r²SCAN predicts that Cu4I2BrCl (I-42m) has an n-type DOS effective mass of 0.22 mₑ, a Nc at 300 K of 2.6e+18 per cm³, a CB1–CB2 separation of 2.04 eV, an effective mass (holes) of 1.2 mₑ, a valence band DOS mass of 2.5 mₑ and an effective density of states in the valence band at 300 K of 1e+20 per cm³. r2SCAN+rVV10 gives technetium(VII) oxide (Pbca) a valence-band separation Ev1 − Ev2 of 0.00 eV.